Calculated properties

Crystal  System  Theory  Remark  Result
amorphous C86Si14 at 2.737 g/cm³  -  r2SCAN+rVV10  a learned potential made the glass  modulus of elasticity in tension 317.655 GPa; average number of nearest neighbors per atom 3.410; bond length averaged over all bonds 1.600 angstrom; formation energy 0.563 eV per atom; pressure P 7.531 GPa
amorphous Al0.52Hf0.24Zr0.16Ti0.08O1.74  -  r2SCAN+rVV10  a learned potential made the glass  electronic dielectric constant 3.73; static dielectric constant (electronic + ionic) 14.3
amorphous Ge18S30Te52  -  r2SCAN+rVV10  a learned potential made the glass; the alloy has partly unmixed; its conductivities tend to be high  Cahill minimum lattice thermal conductivity at 300 K 0.26 W m⁻¹ K⁻¹; high-temperature amorphous limit of thermal conductivity (Cahill–Pohl) 0.27 W m⁻¹ K⁻¹; longitudinal acoustic (LA) sound velocity vLA 2.31 km/s; transverse elastic wave velocity 1.29 km/s
amorphous Hf0.48Ba0.4Ti0.12O1.6  -  r2SCAN+rVV10  a learned potential made the glass  average Born dynamical charge of barium 2.78 e; average Born dynamical charge of hafnium 4.56 e; average Born dynamical charge of oxygen -2.37 e; average Born dynamical charge of titanium 4.06 e
amorphous Si0.92Zr0.08O2  -  r2SCAN+rVV10  a learned potential made the glass  average Born dynamical charge of oxygen -1.66 e; average Born dynamical charge of silicon 3.26 e; average Born dynamical charge of zirconium 4.12 e
amorphous Zn0.7Zr0.22In0.08O1.26  -  r2SCAN+rVV10  a learned potential made the glass  specific heat capacity in the harmonic approximation at 100 K 0.220 J/g·K; specific heat capacity in the harmonic approximation at 150 K 0.315 J/g·K; specific heat capacity in the harmonic approximation at 200 K 0.386 J/g·K; specific heat capacity in the harmonic approximation at 250 K 0.437 J/g·K; specific heat capacity in the harmonic approximation at 300 K 0.473 J/g·K; specific heat capacity in the harmonic approximation at 400 K 0.517 J/g·K
amorphous O0.6667Zr0.1667Si0.1667  Ag interstitial defect, mean over sites  HSE06  this method missed its lab check; a learned potential made the glass; only 1 of 6 sites gave a value  vertical (Franck–Condon) +1 → 0 transition level above the VBM 5.60 eV; vertical (Franck–Condon) +1 → 0 transition level below the CBM 0.07 eV
amorphous Zr0.93Ta0.07O2.035  -  r2SCAN+rVV10  a learned potential made the glass  density 5.775 g/cm³; modulus of elasticity in tension 129.469 GPa; avg. CN of cations 6.604; bond length averaged over all bonds 2.130 angstrom; formation energy -3.605 eV per atom
amorphous In11Sb34Te55  -  r2SCAN+rVV10  a learned potential made the glass  electronic dielectric constant 19.5; static dielectric constant (electronic + ionic) 49.2
amorphous Ta80Y14Zr6 oxide  -  r2SCAN+rVV10  a learned potential made the glass  specific heat capacity in the harmonic approximation at 500 K 0.366 J/g·K; specific heat capacity in the harmonic approximation at 600 K 0.379 J/g·K
amorphous W59Mo31B10  -  r2SCAN  a learned potential made the glass; some cells are partly ordered  specific heat capacity in the harmonic approximation at 500 K 0.173 J/g·K; specific heat capacity in the harmonic approximation at 600 K 0.175 J/g·K
amorphous Hf0.53Y0.47OxNy (N/(N+O) = 0.1)  -  r2SCAN+rVV10  a learned potential made the glass; this method failed its lab check; its conductivities tend to be low  κAF at 300 K 0.827 W m⁻¹ K⁻¹; α(300 K) 0.344 mm²/s